Calculated properties

| crystal | space group | case | theory | remark | result |
|---|---|---|---|---|---|
| a-InGaZnO$_4$ obtained at a quenching rate of 3 K ps⁻¹ | - | O atom (neighbours Ga at 1.80 Å (which has 3 O), Ga at 1.87 Å (4 O), In at 2.37 Å (5 O); 2.24 Å from the defect) at an O vacancy (charge +1; the missing O was bonded to 2 In, 1 Ga and 1 Zn; nearest metals Ga at 1.6 Å, Zn at 2.0 Å, In at 2.1 Å, In at 2.5 Å and Zn at 3.3 Å) | HSE06 on r2SCAN geometries | a learned potential made the glass; this form is never the stable one in HSE06 | N$_s$↑ − N$_s$↓ in the atom's PAW sphere 0.005 electrons; p-projected spin density integrated over the atomic PAW sphere 0.058 electrons |
| SiBrI$_2$(ads) → SiI$_2$(ads) + Br(ads) on Si-terminated TaSi$_2$(10$\bar{1}$2) | - | - | RPBE//rev-vdW-DF2 | - | forward barrier E$_a$,fwd, referenced to the adsorbed reactant 0.28 eV |
| monoclinic HfO$_2$ | P2$_1$/c, #14 | complex formed by a S-on-O substitution and a H interstitial defect, charge +1, on the O site with 3 Hf at 2.04 to 2.14 Å, atom: O with 1 H at 0.98 Å, 3 Hf at 2.22 to 2.27 Å, 2 O at 2.53 to 2.66 Å and 1 S at 2.67 Å, 1.0 Å from the defect | DFT (r2SCAN) | - | ground-state Bader charge of O -1.34 e; Bader charge difference Δq of O (defective minus pristine crystal) -0.05 e |
| alpha-GaN | - | Hg-on-Ga substitution, overall spin moment 2 μB when the defect charge is +1, 1 μB when it is 0 | DD-r2SCAN | - | (+1/0) donor level above the valence band 0.46 eV; (+1/0) donor level below the conduction band 3.23 eV |
| gaseous [AgBr]2 | - | - | ωB97M-V//PBE0-D3(BJ) | - | spin multiplicity of the lowest-energy spin state 1 |
| B-doped wurtzite AlN with B on 8.33% of cation sites, filling adjacent (0001) planes one after another | - | Al$_{44}$B$_4$N$_{48}$ periodic cell, no epitaxial constraint, relaxed lattice | DFT (r2SCAN) | the same calculation in r2SCAN+rVV10 missed its lab check | piezoelectric coupling coefficient k$_t$^2 6.1 % |
| asymmetric 61.9° grain boundary (1 -5 5)/(-7 -1 1) (Σ17) in fluorite CoSi2 | - | - | PBEsol + Landauer transport | the same calculation in r2SCAN missed its lab check on pure metals' clean boundaries; may depend on the cell's size; a form of nearly equal energy has another resistance; may not be converged | Sharvin-corrected specific resistance 2.86 fΩ m²; mean electron reflectance with the (1 $\bar{5}$ 5) grain as the incident side 69.8 %; mean electron reflectance with the ($\bar{7}$ $\bar{1}$ 1) grain as the incident side 69.6 %; conductance per area from the Landauer formula 0.2437 ×10¹⁵ S/m² |
| a-Si$_3$N$_4$ with 4.3 NH$_2$/nm² and 4.3 NH/nm² | - | reaction N-H* + Mo(NtBu)2(NMe2)2 → N-Mo(NtBu)2(NMe2)* + HNMe2 (Mo(NtBu)2(NMe2)2 = bis(tert-butylimido)bis(dimethylamido)molybdenum) at a full inhibitor layer of butanal (bound by butanal → C4H8O*; 0.9 per nm²), at a gas pressure of 10 Pa, in a 1.16 nm² simulation cell | transition-state theory on optB88-vdW//r2SCAN+rVV10 | not checked against measurements; crowded by its periodic images; its edge-sharing tetrahedra may be unusually reactive; one patch of a glass that a learned potential made; the slab has a lower form; with estimated vibrations | activation energy for reaction out of the adsorbed state from the Arrhenius equation at 250 °C 0.83 eV; decadic logarithm of the rate coefficient in s⁻¹ for reaction out of the adsorbed state at 250 °C 3.4 |
| SO$_2$ on clean C54-TiSi$_2$(001) | - | molecular adsorbate, areal density 0.64 nm⁻² | r2SCAN+rVV10 | the thin slab distorts; the surface is metastable, as it has a lower form; at best metastable, as a reacted form is lower in r2SCAN+rVV10 | shortest S_ads–Si_surf bond distance 2.33 Å; shortest O_ads–Ti_surf bond distance 2.03 Å; shortest O_ads–Si_surf bond distance 1.88 Å; largest-magnitude change in S-O bond length on adsorption (signed) 0.210 Å |
| aqueous acid–base equilibrium [CrO$_2$(O$_2$)(H$_2$O)] ⇌ H⁺ + [CrO$_2$(O$_2$)(OH)]⁻ | - | ligand, in any protonation state: peroxide | ωB97M-V/C-PCM//B3LYP-D4 with no outer waters and a literature proton hydration energy | the same calculation in ωB97M-V/SMD missed its lab check | pK_a at 25 °C -5.3 |
| substitutional tin on the indium site with additional hydrogen in the vicinity of the amorphous Al$_2$O$_3$/bixbyite In$_2$O$_3$(001) interface | - | 3.7 Å deep in bixbyite-phase In$_2$O$_3$, relative to interface 1 | hybrid DFT (HSE06) | one site in one model | M$_{tot}$ (spin) for charge state +2 0.00 μ_B |
| wurtzite GaN with Lu on 8.33% of the cation sites | - | (0001) film at +2% biaxial strain, one quasi-random Ga44Lu4N48 cell | DFT (r2SCAN) | not checked against measurements | a lattice parameter 3.293 Å; lattice constant c 5.151 Å |
| CH$_3$CHCHC(ads) → CH$_2$CHCHC(ads) + H(ads) on Al-terminated γ-TiAl(110) | - | - | rev-vdW-DF2 | this method missed its lab check | forward barrier E$_a$,fwd, referenced to the adsorbed reactant 1.20 eV |
| Si-for-Ta substitution in amorphous TaC | - | avg. over sites | DFT (r2SCAN) | not checked against measurements; a learned potential made the glass; some hops differ from the host atom's; only 2 sites gave a value; sites were chosen for an easy hop of the host's atom | defect-pair binding energy with a neighbouring V_Ta (positive: attractive, negative: repulsive) 0.52 eV; E$_a$(vacancy hop) − E$_a$(Ta self-hop), from barrier difference minus vacancy binding -1.57 eV |
| Mo((CH3)3CN)2(N(CH3)2)2 adsorbed on Si-terminated Mo3Si(110) | - | - | r2SCAN+rVV10//rev-vdW-DF2 | the same calculation in rev-vdW-DF2 missed its lab check | surface binding energy of the adsorbate, E$_b$ (negative if bound) -3.38 eV; formation energy relative to Mo(s), CH$_4$(g), NH$_3$(g) and H$_2$(g) 8.61 eV |
| clean Mo(110) surface | - | reaction Mo(NtBu)2(NMe2)2 → Mo(NtBu)(NMe2)2* + NtBu* (Mo(NtBu)2(NMe2)2 = bis(tert-butylimido)bis(dimethylamido)molybdenum) at a full inhibitor layer of pyridine (bound by pyridine → C5H4N* + ½ H2; 4.6 per nm²), at a gas pressure of 10 Pa, in a 1.54 nm² simulation cell | transition-state theory on r2SCAN+rVV10 | not checked against measurements; from a constrained structure, not a true saddle; the final products' energy is unknown; the inhibitors move aside, over an unknown barrier; with estimated vibrations | common logarithm of the net per-site reaction rate in s⁻¹ at 150 °C, competition from other reactions ignored -103.6; common logarithm of the net per-site reaction rate in s⁻¹ at 250 °C, competition from other reactions ignored -85.0; common logarithm of the net per-site reaction rate in s⁻¹ at 350 °C, competition from other reactions ignored -72.4 |